| Compound | Space group | System | Functional | Remark | net spin moment [μB per atom] |
|---|---|---|---|---|---|
| TiPd4Ni3Ge4 | P-42m | - | HSE | - | 0.23 |
| Pd5Ni2 | I4/mmm | (100) surface, 4.0 Å film | DFT-LDA | - | 0.41 |
| AlCoFe<sub>2</sub> | F-43m, #216 | (110) facet, 4.0 Å thick | HSE | doubtful: the run may have ended in a false, metastable or unconverged electronic or spin state | 1.79 |
| Co3PtNi2 | - | (001) film, about 10 Å thick, with Ru for the outermost Co | HISS | doubtful: the run may have ended in a false, metastable or unconverged electronic or spin state | 1.44 |
| AuCoS<sub>2</sub> | R-3m, #166 | (10-10) facet, 4.8 Å thick | GGA-PBEsol | - | 0.12 |
| MoO<sub>8</sub>Sr<sub>4</sub>W | Cmmm, #65 | - | AM05 | - | 0.00 |
| γ-manganese dioxide | C2/m, #12 | - | r²SCAN+rVV10 | not the ground state | 1.00 |
| inverse Heusler Fe2CoSi | F-43m | (110) surface, 5.9 Å film | r²SCAN | - | 1.64 |
| Co<sub>5</sub>Pd | P4/mmm, #123 | (110) facet, 7.2 Å thick | AM05 | - | 1.50 |
| Co<sub>2</sub>P<sub>2</sub>Zr | I4/mmm, #139 | (100) facet, 3.7 Å thick | HSE | - | 0.62 |
| AgAu<sub>2</sub>Mn | I-4m2, #119 | (100) facet, 8.0 Å thick | GGA-PBEsol | - | 1.08 |
| MnRh2Si | I4/mmm | - | r²SCAN | - | 1.16 |
| CCo<sub>2</sub>FeSc | P4/mmm, #123 | - | r²SCAN | - | 0.39 |
| Rh<sub>4</sub>Sr<sub>3</sub>Zn<sub>2</sub> | - | thin film exposing the (001) face, slab thickness of about 8 Å, indexed in the ordered cell, Rh atoms nearest the surface replaced with Ir | MS0 | - | 0.20 |
| GdPdAl | - | (10-10) film, about 12 Å thick | GGA-PBEsol | - | 2.39 |
| Mo3WReS9Te | Cm, #8 | - | HSEsol | - | 0.05 |
| Hg<sub>2</sub>U | P6/mmm, #191 | - | OFR2 | - | 1.11 |
| UPt2Sn | P63/mmc | - | OFR2 | - | 0.48 |
| Mn2FeB2 | P4/mbm | (101) surface, 9.0 Å film | HSE | - | 1.58 |
| EuCd2Sb2 | No. 164 | (0001) slab, 14.9 Å slab | HSE | - | 1.40 |
| CoSb<sub>2</sub>Y | P4/nmm, #129 | - | HSEsol | - | 0.44 |
| Fe2Co3Ge | P-3m1 | (10-10) surface, 6.9 Å film | HSE | - | 1.93 |
| VO2 | I4/m | - | r²SCAN | - | 0.33 |
| Fe<sub>5</sub>Ni<sub>3</sub>PdPt | Amm2, #38 | (010) facet, 3.6 Å thick | GGA-PBEsol | - | 1.79 |